{"compound": "elementary step *SiH₂Cl₂ → *SiHCl₂ + *H on Si-terminated C54-TiSi₂(111) in the presence of 3.7 preadsorbed N(CH₃)₂ per nm²", "system": "lateral cell area: 1.36 nm²", "method": "optB88-vdW//rev-vdW-DF2", "remark": "not checked against measurements; an adsorbed state may be short-lived; it may split as it lands; the layer rearranges into a higher form than its reference, and a lower one may exist", "reaction energy with each species adsorbed separately [eV]": -0.43}
{"compound": "amorphous HfO₂ surface with an OH density of 6.7 nm⁻²", "system": "reaction [C4H9S]* + HfCp2Me2 → Me* + [C4H9S]Hf(C5H5)2Me (HfCp2Me2 = bis(cyclopentadienyl)dimethylhafnium) at a full inhibitor layer of butanethiol (bound by BuSH + OH* → C4H9S* + H2O; 3.3 per nm²), slab cell with a surface area of 1.19 nm²", "method": "r2SCAN+rVV10", "remark": "not checked against measurements; one patch of a glass that a learned potential made", "reaction energy from the separated reactants to the adsorbed products [eV]": 0.28}
{"compound": "reaction Co(tmeda)* → Co* + tmeda* on Si-terminated CoSi2(111) precovered with 16.1 Si per nm²", "system": "1.12 nm² cell, tmeda: tetramethylethylenediamine", "method": "rev-vdW-DF2", "remark": "this method puts whole depositions too far uphill", "reaction energy with each species adsorbed separately [eV]": 0.64}
{"compound": "elementary step CH₃C(CH)CHC(CH₂)CH₃* + * → CH₃C(CH)CHC(CH)CH₃* + H* on Ru(101̄5)", "method": "optB88-vdW//rev-vdW-DF2", "remark": "not checked against measurements", "reaction energy with each species adsorbed separately [eV]": -0.40}
{"compound": "surface reaction Co(CO)₂_ads → Co(CO)_ads + CO_ads over Co(0001)", "method": "RPBE//rev-vdW-DF2", "remark": "this method puts whole depositions too far uphill", "reaction energy with each species adsorbed separately [eV]": 0.16}
{"compound": "elementary step HCHO* + * → HCO* + H* on TaSi₂(101̄2) with Si termination", "method": "rev-vdW-DF2", "remark": "not checked against measurements; the surface itself rearranges", "reaction energy with each species adsorbed separately [eV]": 0.39}
{"compound": "Cu native-oxide surrogate, Cu₂O(100) with 5.6 bridging OH per square nanometer", "system": "reaction HfCpCl3 → Hf(C5H5)Cl2* + Cl* (with one of the surface's OH pulled off it and onto the Hf, so that the unit has no bond to the surface; HfCpCl3 = trichloro(cyclopentadienyl)hafnium), slab cell with a surface area of 1.43 nm²", "method": "optB88-vdW//r2SCAN+rVV10", "remark": "not checked against measurements; a product has no bond to the surface, and might desorb", "reaction energy from the separated reactants to the adsorbed products [eV]": -1.35}
{"compound": "amorphous Si₃N₄ with NH₂ and NH surface densities of 4.3 and 4.3 nm⁻²", "system": "etch step (*N)Si(OH)3 + H2O(g) → *NH + Si(OH)4(g) (H2O breaking the last Si-N back bond; once the site has reacted with 2 H2O), reaction site: Si, initial bonds to O: 1.62, 1.64 and 1.64 Å, to N: 1.75 Å, bond broken: 1.75 Å, cell area: 1.16 nm²", "method": "RPBE//r2SCAN+rVV10", "remark": "not checked against measurements; its edge-sharing tetrahedra may be unusually reactive; one patch of a glass that a learned potential made; one site of one small amorphous model; the surface is metastable, as it has a lower form", "ΔE (separated reactants → separated products) [eV]": -0.84, "energy of reaction from infinitely separated reactants to surface-bound products prior to desorption [eV]": -0.83, "desorption energy E_des of the volatile product [eV]": -0.01}
{"compound": "bare W(110) slab", "system": "reaction Al(iBu)3 → C12H26Al* + H* (by C-H scission; Al(iBu)3 = triisobutylaluminium), slab cell with a surface area of 1.48 nm²", "method": "r2SCAN+rVV10", "remark": "not checked against measurements", "adsorbed-product state energy with respect to the isolated reactants (with annealing of the surface) [eV]": -4.13}
{"compound": "elementary step HN(CH₃)₂* + * → CH₃NHCH₂* + H* on Ni(111)", "method": "r2SCAN+rVV10//rev-vdW-DF2", "remark": "not checked against measurements", "reaction energy with each species adsorbed separately [eV]": 0.01}
{"compound": "B/P co-doped amorphous silica (3 B and 2 P per 14 Si, Si₂₈B₆P₄O₇₅ supercell)", "system": "reaction Si-O + NH3 → Si-NH2 + H-O of one molecule with one Si-O bond, for one representative 1.64 Å Si–O bond, attacked Si coordinated by 4 O, leaving O by 2 Si, Si–O–Si angle 128°", "method": "r2SCAN on r2SCAN+rVV10 geometries", "remark": "the same calculation in r2SCAN+rVV10 missed its lab check on reaction energies; the glass is a bond-switching model", "ΔrE relative to the infinitely separated molecule and glass, negative if exoergic [eV]": 0.97}
{"compound": "the reaction Ti(CH3CH(CH3)O)4* + H* → Ti(CH3CH(CH3)O)3* + CH3CH(CH3)OH* on Al-terminated γ-TiAl(110)", "method": "rev-vdW-DF2", "remark": "this method puts whole depositions too far uphill", "reaction energy with each species adsorbed separately [eV]": 1.42}